Relaxed structures from a DFT study of randomly placed Ag atoms on Co sites in CoSi2 (Fm-3m); 5.8 per 100 lattice sites, or 17% of the Co sites

They can include metastable forms, forms that only their symmetry keeps from distorting, and reference structures, such as a clean host or a free molecule. Many lattices were held, and may come from another functional. Learned potentials proposed many of the starting structures, and made any amorphous part.

A periodic cell (12 Ag, 57 Co and 138 Si atoms), relaxed in PBEsol with the lattice free:
207
Lattice="5.4468 -8.1518 8.0728 -10.8403 -8.11 -2.6848 8.154 -8.1407 -10.7417" pbc="T T T"
Si -1.157 -15.028 -12.19
Co 0.126 -16.309 -10.753
Co 2.725 -13.464 -10.771
Ag -2.64 -13.546 -10.729
Ag 5.439 -10.777 -10.749
Si 1.324 -17.83 -9.509
Si 1.322 -14.739 -9.535
Si -1.192 -17.754 -9.45
Si -1.162 -15.074 -9.385
Si 4.079 -14.656 -9.4
Si 1.361 -12.1 -9.446
Si -1.245 -11.975 -9.355
Si 7.095 -9.517 -9.412
Si 3.803 -9.436 -9.435
Si -3.806 -15.143 -9.299
Si 3.975 -12.187 -9.294
Co 0.094 -19.142 -8.091
Co -2.465 -16.454 -8.06
Ag 2.728 -16.266 -8.065
Co 0.004 -13.457 -8.127
Co 8.245 -10.898 -8.063
Co 2.673 -10.796 -8.053
Ag 5.449 -8.167 -8.082
Ag -5.337 -13.585 -8.04
Co 5.444 -13.477 -8.038
Co -2.653 -10.703 -8.036
Si -1.238 -14.891 -6.912
Si -1.263 -17.878 -6.793
Si -3.821 -15.158 -6.818
Si -1.231 -12.014 -6.807
Si 1.428 -20.457 -6.727
Si 1.421 -17.925 -6.739
Si 6.793 -14.898 -6.671
Si 1.406 -14.618 -6.748
Si 9.523 -12.304 -6.724
Si 6.834 -12.223 -6.686
Si 1.388 -12.106 -6.717
Si 4.094 -12.136 -6.698
Si -4.032 -11.891 -6.702
Si 6.972 -9.666 -6.653
Si -1.326 -9.383 -6.713
Si 1.312 -9.433 -6.739
Si 3.835 -6.779 -6.738
Si 4.191 -17.772 -6.59
Si 4.201 -14.759 -6.604
Si -6.884 -12.07 -6.589
Si 3.951 -9.568 -6.629
Ag 0.11 -16.278 -5.38
Co 5.405 -16.252 -5.388
Co 8.142 -13.582 -5.364
Ag -2.679 -13.539 -5.366
Co 2.757 -13.479 -5.369
Co 0.033 -10.794 -5.369
Co 5.459 -10.808 -5.367
Co -2.706 -8.077 -5.355
Co 2.664 -8.124 -5.378
Co 2.766 -19.048 -5.341
Co -5.45 -10.786 -5.348
Si -1.248 -9.322 -4.154
Si 1.298 -20.291 -4.12
Si 4.25 -20.239 -4.106
Si 9.378 -17.509 -4.116
Si 12.256 -14.962 -4.074
Si 9.498 -14.924 -4.062
Si 6.964 -9.664 -4.087
Si 3.948 -9.585 -4.113
Si -4.172 -9.325 -4.125
Si -1.375 -6.689 -4.067
Si 1.308 -6.697 -4.063
Si 6.811 -20.291 -4.024
Si 4.11 -17.59 -4.007
Si 6.772 -17.586 -4.041
Si 4.109 -14.892 -4.014
Si 6.766 -14.907 -4.04
Si 9.535 -12.313 -4.049
Si -6.826 -12.168 -3.99
Si -4.323 -12.203 -3.999
Si -1.074 -12.198 -4.019
Si 1.421 -12.156 -4.044
Si 4.118 -12.18 -4.031
Si 6.805 -12.245 -4.045
Si -9.432 -9.498 -4.047
Si -6.813 -9.454 -4.015
Si 1.355 -9.454 -4.049
Si 3.82 -6.77 -3.996
Si -4.074 -6.724 -4.044
Si 1.326 -4.043 -4.004
Si -1.328 -17.726 -3.905
Si 1.535 -17.726 -3.9
Si 1.55 -14.782 -3.915
Si -1.284 -14.95 -3.79
Si -4.03 -14.927 -3.755
Co 0.036 -8.023 -2.757
Co 0.061 -18.982 -2.656
Co 5.468 -18.911 -2.699
Co 2.765 -16.244 -2.676
Co 8.088 -16.228 -2.709
Co 10.869 -13.624 -2.698
Co 5.431 -13.537 -2.697
Co -8.125 -10.85 -2.683
Ag -2.706 -10.866 -2.703
Co 8.233 -10.913 -2.674
Co 2.688 -10.835 -2.677
Ag 5.426 -8.164 -2.662
Co -10.748 -8.117 -2.722
Co -5.438 -8.097 -2.687
Co -2.725 -5.374 -2.698
Co 2.676 -5.387 -2.66
Co -2.646 -16.295 -2.597
Co -5.467 -13.601 -2.643
Co 0.079 -13.588 -2.647
Si 12.291 -14.947 -1.578
Si 9.378 -14.834 -1.453
Si -1.23 -9.316 -1.501
Si 1.385 -9.346 -1.467
Si -4.169 -6.637 -1.45
Si -1.277 -6.644 -1.462
Si -4.169 -4.069 -1.465
Si 1.468 -12.302 -1.395
Si 3.994 -12.302 -1.435
Si 6.901 -12.319 -1.446
Si -9.394 -9.504 -1.358
Si -6.778 -9.529 -1.381
Si -4.296 -9.503 -1.356
Si -6.753 -6.739 -1.371
Si -1.26 -4.107 -1.43
Si 1.455 -20.077 -1.301
Si -1.269 -17.628 -1.262
Si 6.737 -17.576 -1.328
Si 1.408 -17.535 -1.308
Si 4.12 -17.539 -1.342
Si 1.408 -14.937 -1.284
Si 4.1 -14.903 -1.326
Si 6.746 -14.903 -1.348
Si -1.357 -12.467 -1.307
Si 9.557 -12.251 -1.343
Si -6.83 -12.235 -1.332
Si 3.853 -9.491 -1.286
Si 7.034 -9.543 -1.323
Si 1.331 -6.721 -1.326
Si 1.339 -4.041 -1.325
Si -4.083 -14.962 -1.249
Si -1.297 -14.976 -1.238
Si -4.16 -12.381 -1.226
Si 3.898 -6.683 -1.218
Co 0.05 -16.265 0.047
Co 5.442 -16.219 0.013
Co -2.715 -13.635 0.042
Co 2.737 -13.564 0.024
Co 8.143 -13.554 -0.003
Co -5.418 -10.945 -0.017
Ag 5.444 -10.852 0.027
Ag -0.019 -10.843 0.019
Ag -2.735 -8.119 0.029
Co 2.636 -8.123 0.035
Co -0.015 -5.416 0.007
Si -6.739 -12.329 1.323
Si 9.441 -12.129 1.275
Si 1.409 -4.116 1.341
Si -1.325 -17.591 1.372
Si 1.389 -17.535 1.376
Si -4.055 -14.981 1.384
Si -1.323 -14.956 1.389
Si 1.384 -14.909 1.371
Si 4.081 -14.899 1.357
Si 6.733 -14.902 1.355
Si -4.072 -12.309 1.38
Si -4.078 -9.775 1.368
Si 1.329 -6.761 1.37
Si 4.053 -6.82 1.402
Si -1.237 -4.116 1.431
Si -1.452 -12.367 1.482
Si 1.434 -12.306 1.452
Si 3.985 -12.283 1.462
Si 6.889 -12.297 1.466
Si 1.4 -9.383 1.497
Si 3.954 -9.403 1.457
Si 6.916 -9.442 1.514
Si -1.257 -6.666 1.482
Si -1.363 -9.496 1.612
Co -2.674 -16.282 2.702
Co -5.385 -13.62 2.694
Co 0.02 -13.571 2.712
Co 5.431 -13.521 2.697
Co -2.711 -10.92 2.737
Co 8.191 -10.878 2.727
Co 2.692 -10.841 2.716
Co 5.418 -8.193 2.718
Co 2.707 -5.492 2.695
Co -0.019 -8.104 2.759
Si -3.993 -14.915 4.01
Si -1.335 -14.917 4.035
Si -4.051 -12.29 4.045
Si 1.347 -12.181 4.044
Si 4.073 -12.171 4.039
Si 4.069 -6.828 4.035
Si -1.318 -12.221 4.07
Si -1.358 -9.489 4.103
Si 1.36 -9.479 4.057
Si 4.073 -9.519 4.058
Si 6.806 -9.517 4.072
Si 1.372 -6.796 4.064
Co -2.658 -13.558 5.39
Co 5.451 -10.853 5.378
Co -0.01 -10.817 5.371
Co 2.72 -8.155 5.395
Si 4.228 -9.389 6.608

A periodic cell (12 Ag, 57 Co and 138 Si atoms), relaxed in PBEsol with the lattice free:
207
Lattice="8.0973 8.1418 -5.4353 -10.7708 8.1251 -2.7047 -0.0071 8.1258 13.5538" pbc="T T T"
Si -4.116 14.829 -6.663
Si -1.226 14.82 -6.675
Co 0.007 10.827 -5.412
Co -2.665 13.566 -5.424
Si 4.04 6.774 -4.059
Si -4.029 9.499 -4.063
Si -1.338 9.487 -4.094
Si 1.33 9.469 -4.095
Si -6.708 12.235 -4.073
Si -4.019 12.216 -4.08
Si -1.341 12.206 -4.086
Si 1.306 12.186 -4.102
Si 3.857 12.193 -4.056
Si -1.328 14.923 -4.08
Si 1.327 14.925 -4.099
Si 3.944 9.37 -3.958
Si -6.611 9.613 -3.969
Si -4.005 14.9 -4.047
Si 6.76 9.475 -3.831
Co -2.697 10.869 -2.759
Co -5.346 13.554 -2.752
Co 2.728 5.442 -2.727
Co -5.4 8.144 -2.709
Co 0.021 8.111 -2.735
Co 5.397 8.123 -2.683
Co 2.66 10.798 -2.723
Co -8.047 10.869 -2.719
Co 0.005 13.571 -2.749
Co -2.66 16.259 -2.74
Si -1.338 9.509 -1.601
Si -1.254 4.158 -1.462
Si -1.232 6.7 -1.469
Si 1.449 9.369 -1.462
Si -4.139 9.615 -1.488
Si -1.454 12.333 -1.508
Si 1.431 12.289 -1.51
Si 1.343 14.929 -1.459
Si -4.146 4.143 -1.448
Si 1.409 4.129 -1.399
Si -4.165 6.699 -1.442
Si -6.75 6.781 -1.352
Si 1.399 6.771 -1.402
Si 4.075 6.763 -1.374
Si 4.047 12.088 -1.389
Si -6.662 12.185 -1.422
Si -4.057 12.219 -1.387
Si -4.024 14.923 -1.414
Si -1.35 14.924 -1.416
Si -3.985 17.566 -1.364
Si -1.329 17.599 -1.408
Si -6.727 9.494 -1.333
Si 4.072 9.468 -1.35
Si 6.773 9.451 -1.317
Si -9.29 9.587 -1.254
Co -7.989 13.489 -0.097
Co 2.758 13.513 -0.09
Co -2.734 13.583 -0.064
Co 0.006 16.264 -0.082
Ag 0.014 0.014 -0.006
Ag -2.701 2.659 -0.017
Co -5.456 5.398 -0.027
Co 0.052 5.4 -0.029
Co -8.067 8.132 -0.005
Co 2.744 8.115 -0.022
Ag -2.719 8.166 -0.005
Co 5.416 10.804 -0.014
Co -5.377 10.856 -0.023
Ag -0.017 10.877 0.013
Co -5.345 16.249 -0.029
Co -2.655 18.911 0.008
Si 1.373 14.905 1.065
Si 1.515 6.649 1.193
Si -9.258 12.064 1.23
Si -6.606 14.801 1.193
Si -1.446 15.013 1.18
Si 1.245 17.717 1.206
Si 1.398 4.042 1.317
Si -1.393 6.517 1.277
Si 4.128 6.763 1.29
Si -6.743 9.476 1.331
Si 1.619 9.494 1.335
Si 4.134 9.454 1.325
Si 4.124 12.134 1.331
Si 1.601 12.216 1.339
Si -4.131 12.283 1.32
Si 4.086 14.657 1.344
Si -4.044 14.909 1.348
Si -3.994 17.579 1.338
Si -1.334 17.588 1.335
Si -1.193 4.049 1.383
Si -4.182 6.649 1.37
Si -9.405 9.444 1.389
Si -6.705 12.166 1.351
Si -1.611 12.3 1.372
Si -1.332 20.259 1.361
Si -4.174 9.653 1.461
Si -1.57 9.711 1.517
Si 6.686 12.025 1.462
Co -2.766 5.262 2.596
Co 0.052 2.705 2.733
Co -5.367 8.132 2.694
Ag -0.047 8.145 2.667
Co -8.053 10.828 2.7
Co 2.771 10.869 2.731
Co 5.431 13.482 2.745
Co -5.426 13.588 2.711
Ag 0.025 13.596 2.708
Co -2.67 16.213 2.695
Ag 2.709 16.247 2.688
Co -5.357 18.93 2.732
Co 0.024 18.927 2.706
Co -2.696 21.615 2.704
Co -2.826 11.01 2.808
Si -4.133 6.629 3.909
Si -1.519 6.552 3.892
Si 1.494 6.609 3.873
Si 4.204 9.567 3.949
Si -1.254 17.502 3.95
Si -1.462 3.892 3.964
Si -6.756 9.485 4.034
Si -4.204 9.633 4.009
Si -6.743 12.196 4.048
Si -4.109 17.466 3.966
Si -1.234 20.326 3.976
Si -4.134 20.381 3.99
Si 1.339 9.729 4.065
Si -1.393 9.795 4.104
Si 6.772 12.119 4.076
Si 4.102 12.184 4.126
Si -4.059 14.907 4.065
Si 6.763 14.89 4.09
Si -9.315 12.032 4.195
Si 1.504 12.199 4.198
Si -4.139 12.313 4.15
Si -1.494 12.276 4.227
Si -6.666 14.8 4.184
Si 4.158 14.775 4.178
Si -1.461 14.991 4.229
Si -6.658 17.713 4.165
Si 1.276 17.698 4.191
Si 1.38 14.922 4.335
Ag 0.011 5.366 5.423
Ag -2.687 8.131 5.4
Ag 2.69 8.131 5.39
Co -5.441 10.891 5.436
Co -0.003 10.96 5.447
Co -5.408 16.251 5.449
Co 5.406 16.252 5.369
Ag -2.696 18.925 5.436
Co 2.705 18.963 5.419
Co 0.02 21.628 5.433
Co -8.087 13.501 5.476
Co -2.754 13.625 5.5
Co 2.749 13.558 5.493
Co -0.007 16.269 5.479
Si -6.639 14.784 6.731
Si 6.646 14.81 6.679
Si 3.934 17.485 6.669
Si -6.663 17.738 6.722
Si -4.057 9.739 6.784
Si -6.744 12.187 6.837
Si 4.058 12.205 6.805
Si -4.069 12.267 6.806
Si -1.366 12.297 6.833
Si 1.355 12.277 6.839
Si -9.525 14.771 6.766
Si -4.059 14.918 6.849
Si -1.363 14.919 6.84
Si 4.052 14.911 6.82
Si 1.357 17.624 6.81
Si 1.338 20.279 6.775
Si -1.264 9.645 6.885
Si 1.285 9.643 6.862
Si 1.352 14.916 6.858
Si -4.128 17.5 6.899
Si -1.265 17.503 6.917
Si -4.117 20.406 6.883
Si -1.255 20.381 6.879
Si -1.34 6.758 7.022
Si 1.368 6.769 6.995
Co -2.69 10.903 8.145
Co 2.707 10.889 8.139
Co 5.403 13.568 8.142
Co 2.706 16.257 8.137
Co -5.38 18.99 8.137
Co 0.011 8.177 8.174
Co -5.399 13.54 8.181
Co -0.003 13.595 8.156
Ag -8.08 16.254 8.16
Co -2.712 16.257 8.181
Si 1.281 9.64 9.416
Si -1.357 9.526 9.463
Si -6.715 12.16 9.493
Si -4.043 12.222 9.502
Si 4.038 12.234 9.49
Si -1.357 12.261 9.468
Si 1.36 12.27 9.48
Si -9.434 14.661 9.508
Si -4.032 14.911 9.492
Si -1.36 14.91 9.487
Si 1.366 14.912 9.484
Si -3.949 9.603 9.559
Si -6.639 14.782 9.625
Co 0.001 10.917 10.791
Co -2.713 13.567 10.864
Si -1.33 9.496 11.948
Si 1.347 9.747 12.18

A periodic cell (12 Ag, 57 Co and 138 Si atoms), relaxed in PBEsol with the lattice free:
207
Lattice="10.8494 -2.6726 8.1738 2.7203 13.4045 0.0028 -5.4184 2.6793 13.6167" pbc="T T T"
Ag 0.026 -0.005 0.02
Si 1.38 4.243 1.365
Si 1.395 6.752 1.361
Si 1.424 9.395 1.36
Si 4.213 11.956 1.542
Si 1.561 1.158 1.554
Ag 0.02 2.647 2.724
Co 2.74 5.397 2.726
Co 5.414 8.053 2.748
Co 2.715 10.741 2.734
Co 2.821 -0.089 2.845
Si 4.116 1.339 4.145
Si 4.082 4.035 4.099
Si 1.39 6.718 4.054
Si 4.085 6.711 4.075
Si 6.758 6.719 4.083
Si 1.398 9.396 4.051
Si 4.08 9.389 4.067
Si 6.79 9.381 4.078
Si 4.072 12.035 4.11
Si 6.868 12.02 4.136
Si 1.375 12.066 4.074
Si -1.493 1.243 4.172
Si 1.516 1.225 4.206
Si 1.498 4.114 4.175
Co 5.446 0.004 5.449
Co 2.74 2.689 5.439
Co 0.037 5.329 5.421
Co 5.405 5.357 5.438
Co 2.711 8.042 5.387
Co 8.147 8.054 5.427
Co 5.439 10.732 5.402
Co 0.019 10.756 5.422
Co 2.719 13.426 5.404
Co 8.114 2.685 5.466
Si 6.669 6.813 6.633
Si 1.467 9.477 6.636
Si 6.644 3.917 6.699
Si 9.59 3.941 6.713
Si -1.321 6.579 6.733
Si 1.468 6.607 6.667
Si 4.039 6.696 6.723
Si 9.606 6.83 6.689
Si 4.059 9.418 6.667
Si 6.797 9.428 6.688
Si 1.363 12.113 6.713
Si 4.099 12.087 6.699
Si 6.789 12.079 6.732
Si 6.765 -1.332 6.765
Si -1.348 1.349 6.764
Si 4.084 1.34 6.774
Si 6.754 1.323 6.798
Si 9.459 1.343 6.804
Si 1.363 1.352 6.762
Si -1.32 3.984 6.792
Si 1.377 3.996 6.807
Si 4.054 4.017 6.785
Si 9.491 9.411 6.753
Co 5.355 8.11 7.997
Co 2.733 10.743 8.047
Co 2.731 0.011 8.083
Co 8.104 0 8.14
Co 0.017 2.669 8.119
Ag 8.143 5.381 8.141
Co 10.889 8.078 8.142
Co 8.151 10.741 8.086
Co -0.004 13.431 8.107
Co 5.396 2.651 8.163
Co 10.846 2.698 8.155
Co 2.718 5.364 8.15
Ag 0.071 8.047 8.192
Si 6.75 9.43 9.222
Si 1.361 12.079 9.242
Si 4.1 12.073 9.248
Si 6.595 6.842 9.323
Si 4.035 9.353 9.344
Si -1.424 1.416 9.37
Si 1.434 1.405 9.372
Si 9.398 1.403 9.401
Si 3.933 3.902 9.414
Si 3.998 6.809 9.361
Si 9.568 9.488 9.386
Si -1.431 12.194 9.423
Si 6.879 12.163 9.361
Si 9.239 -1.346 9.535
Si 4.043 1.327 9.497
Si 6.75 1.286 9.504
Si 6.785 3.796 9.507
Si -1.299 4.001 9.498
Si 1.325 4.021 9.488
Si 9.738 6.732 9.523
Si 1.591 9.425 9.545
Si 9.438 12.07 9.503
Si 9.626 3.955 9.624
Si -1.415 6.606 9.624
Si -1.513 9.386 9.567
Si 1.499 6.608 9.668
Si 12.114 9.305 9.653
Co -2.657 2.645 10.839
Co 5.389 -0.017 10.874
Co 2.634 2.647 10.868
Co 8.191 2.648 10.879
Co 0.031 5.367 10.883
Ag 5.406 5.352 10.903
Co 10.894 5.375 10.892
Co -2.718 8.031 10.923
Co 2.819 8.087 10.931
Ag 8.074 8.066 10.883
Ag 5.435 10.731 10.911
Co 10.778 10.722 10.906
Ag 0.045 10.774 10.935
Ag 2.729 13.349 10.905
Si -4.049 3.995 11.999
Si 6.857 1.232 12.129
Si 3.959 1.259 12.139
Si -1.243 3.927 12.124
Si -1.233 14.66 12.135
Si 3.782 4.028 12.24
Si 9.599 4.017 12.244
Si -1.232 6.781 12.189
Si 1.287 4.023 12.274
Si 7.061 4.026 12.256
Si 9.651 6.644 12.327
Si 1.349 6.719 12.267
Si 9.461 12.063 12.279
Si -1.432 1.403 12.388
Si 1.414 1.427 12.405
Si 9.431 1.403 12.365
Si 3.973 6.765 12.418
Si -1.458 9.318 12.388
Si 1.487 9.31 12.423
Si 9.565 9.483 12.378
Si -1.454 12.158 12.401
Si 6.889 12.163 12.419
Si 6.775 6.689 12.521
Si 4.037 9.316 12.481
Si 6.752 9.379 12.568
Si 1.384 12.051 12.582
Si 4.095 12.053 12.563
Co 8.111 0.007 13.613
Ag 5.418 2.716 13.607
Ag -2.687 5.332 13.617
Co 2.61 5.38 13.645
Co 8.258 5.378 13.649
Co 0.011 8.068 13.63
Co -2.71 10.736 13.633
Co -0.025 2.674 13.652
Co 8.131 10.738 13.687
Co -0.002 13.417 13.688
Co 5.451 13.432 13.686
Co 5.405 8.001 13.777
Co 2.748 10.704 13.768
Si 9.484 6.843 14.919
Si 1.327 1.334 15.033
Si 1.286 4.024 15.016
Si 3.798 4.017 15.004
Si 7.026 4.03 15.008
Si 1.314 6.721 15.031
Si 3.886 6.78 14.979
Si 6.922 6.774 15.004
Si -1.332 9.423 15.009
Si 9.51 9.413 14.983
Si -1.351 12.044 15.025
Si 9.481 12.084 14.982
Si 1.414 14.697 15.046
Si 6.884 1.248 15.081
Si 3.965 1.272 15.122
Si -1.242 3.901 15.15
Si -1.244 6.811 15.095
Si 1.338 9.384 15.056
Si 4.077 9.391 15.125
Si 6.782 9.417 15.1
Si 1.367 12.059 15.096
Si 4.113 12.071 15.1
Si 6.791 12.064 15.058
Co 5.427 0.023 16.357
Co 2.646 2.675 16.375
Co 8.198 2.657 16.353
Ag 5.399 5.336 16.368
Co -0.014 5.371 16.374
Co 2.667 8.051 16.399
Co 8.166 8.071 16.374
Co 5.45 10.733 16.402
Co 2.747 13.383 16.375
Si 1.345 1.328 17.722
Si 4.046 1.324 17.693
Si 6.794 1.323 17.663
Si 1.325 4.033 17.723
Si 1.324 6.698 17.711
Si 4.066 9.408 17.706
Si 6.784 9.42 17.739
Si 4.085 12.069 17.721
Si 6.799 12.08 17.704
Si 9.496 12.084 17.667
Si 3.913 3.917 17.816
Si 6.884 3.911 17.791
Si 3.943 6.814 17.812
Si 6.842 6.812 17.816
Co 5.405 2.677 19.038
Co 5.434 13.406 19.048
Co 5.439 8.062 19.066
Co 8.17 10.74 19.067
Si 3.952 1.417 20.31
Si 6.664 4.114 20.339
Si 6.709 12.001 20.3
Si 6.805 9.388 20.422
Si 6.784 6.745 20.459
